Simulation summary

We ran PBEsol on a germanium dopant on a gallium site in ScGaAl2O6 (No. 146) (1 in 4) and found that its ΔE_sub is 2.44 eV.
When an antimony dopant on a tin site in SnPtS4 (No. 164) (under +2% of biaxial strain in the (0001) plane, 1 in 4) is calculated with rev-vdW-DF2 (remark: doubtful: it includes the strain energy of another functional's geometry), the ΔE_sub is 1.00 eV.
We ran r²SCAN on a manganese dopant on a lithium site in alpha-LiSiNO (1 in 8) (remark: doubtful: it includes the strain energy of another functional's geometry) and found that its ΔE_sub is 3.89 eV.
When a boron dopant on a silicon site in stannite Cu2HgSiTe4 (1 in 4) is calculated with revPBE (remark: doubtful: it includes the strain energy of another functional's geometry), the ΔE_sub is 1.10 eV.
When Sb substituting for Ge (site 1 of 2) in Ge3Sn3N8 (C2) (1 in 6) is calculated with PET-OMAD-S (machine-learned potential), the ΔE_sub is 2.16 eV.
We ran SevenNet-l3i5 (machine-learned potential) on P substituting for Si in diamond cubic Si (Fd-3m) (1 in 32) and found that its ΔE_sub is 0.30 eV.
We ran r²SCAN on a cadmium dopant on a magnesium site in MgAg6Zn (No. 123) (1 in 4) and found that its ΔE_sub is 0.37 eV.
When a tantalum dopant on a titanium site (site 2 of 2) in HfTi4Se10 (No. 164) (1 in 12) is calculated with PBE (remark: doubtful: it includes the strain energy of another functional's geometry), the ΔE_sub is 0.90 eV.
We ran LDA on a gallium dopant on a silicon site in SiSn (No. 166) (1 in 14) (remark: doubtful: it includes the strain energy of another functional's geometry) and found that its ΔE_sub is -0.76 eV.
When a gallium dopant on a silicon site (site 1 of 3) in SnSiGe2 (No. 6) (1 in 6) is calculated with PET-OMAD-S (machine-learned potential), the ΔE_sub is -0.13 eV.
When Ag substituting for Be in BeLa3PS4 (P-43m) (1 in 4) is calculated with PET-OMat-S (machine-learned potential), the ΔE_sub is 2.32 eV.
When a copper dopant on a zinc site (site 1 of 5) in HgZn5S3Se3 (No. 156) (1 in 15) is calculated with LDA (remark: doubtful: it includes the strain energy of another functional's geometry), the ΔE_sub is 1.55 eV.
When a tungsten dopant on a molybdenum site (6-fold site) in HfMoCN (No. 143) (1 in 9) is calculated with PBEsol, the ΔE_sub is -0.06 eV.
We ran PBEsol on a fluorine dopant on a nitrogen site in rock-salt ZrN (No. 225) (1 in 16) and found that its ΔE_sub is 0.40 eV.
We ran r²SCAN+D3(BJ) on a phosphorus dopant on a selenium site in WSSe (No. 187) (1 in 8) and found that its ΔE_sub is 1.37 eV.
We ran r²SCAN+SOC on a tellurium dopant on a phosphorus site in TiAgZn3P4 (No. 215) (1 in 16) (remark: doubtful: it includes the strain energy of another functional's geometry) and found that its ΔE_sub is -0.92 eV.
We ran r²SCAN+SOC on a barium dopant on a potassium site (next to 6 Cl) in K4Cl3Br (No. 166) (under +1% of biaxial strain in the (0001) plane ({111} on the underlying cubic axes), 1 in 16) (remark: doubtful: it includes the strain energy of another functional's geometry) and found that its ΔE_sub is 1.15 eV.
We ran LDA on Sn substituting for In in InGa3As4 (Amm2) (1 in 4) (remark: doubtful: it includes the strain energy of another functional's geometry) and found that its ΔE_sub is 0.73 eV.
When a tantalum dopant on a platinum site in a sheet of PtTe2 (1 in 12) is calculated with PBE, the ΔE_sub is 0.99 eV.
We ran r²SCAN on C substituting for N (next to 3 Si) in Ge3Si3N8 (R3) (1 in 16) (remark: doubtful: it includes the strain energy of another functional's geometry) and found that its ΔE_sub is 2.74 eV.
When a gold dopant on a palladium site in PtPdSe4 (No. 14) (1 in 4) is calculated with PBEsol (remark: doubtful: it includes the strain energy of another functional's geometry), the ΔE_sub is 1.08 eV.
When an antimony dopant on a germanium site (7-fold site) in Pt5NiGe3Si (No. 38) (1 in 9) is calculated with PBEsol, the ΔE_sub is 0.71 eV.
When an indium dopant on a cadmium site (next to 6 S) in Cd4S3Te (No. 166) (1 in 16) is calculated with r²SCAN, the ΔE_sub is 0.05 eV.
We ran PBEsol on a niobium dopant on a hafnium site (site 1 of 2) in Hf3ZrO8 (No. 38) (1 in 6) (remark: doubtful: it includes the strain energy of another functional's geometry) and found that its ΔE_sub is 3.61 eV.
We ran SevenNet-0 (machine-learned potential) on a germanium dopant on a silicon site in Zr3Si3N8 (No. 146) (1 in 6) and found that its ΔE_sub is 1.78 eV.
We ran RPBE on an antimony dopant on a zinc site in ZnSiAs2 (No. 160) (1 in 7) (remark: doubtful: it includes the strain energy of another functional's geometry) and found that its ΔE_sub is 1.65 eV.
When a magnesium dopant on a chromium site in a sheet of CrCl3 (1 in 8) is calculated with PBE, the ΔE_sub is -0.85 eV.
When a copper dopant on a silver site in AgCdVO4 (No. 62) (1 in 4) is calculated with PBE, the ΔE_sub is 0.03 eV.
When a manganese dopant on a titanium site in Hf2TiC3 (No. 164) (1 in 4) is calculated with PET-OMat-S (machine-learned potential), the ΔE_sub is 2.81 eV.
We ran PBE on an antimony dopant on a germanium site in GeSSe (No. 156) (1 in 9) (remark: doubtful: it includes the strain energy of another functional's geometry) and found that its ΔE_sub is 0.03 eV.
When N substituting for C (next to 3 Si and 1 Sn) in GeSi2C2Sn (P3m1) (1 in 8) is calculated with LDA (remark: doubtful: it includes the strain energy of another functional's geometry), the ΔE_sub is -1.10 eV.
We ran PET-OMat-S (machine-learned potential) on a gallium dopant on an aluminum site in B20 PtAl (1 in 16) and found that its ΔE_sub is 0.86 eV.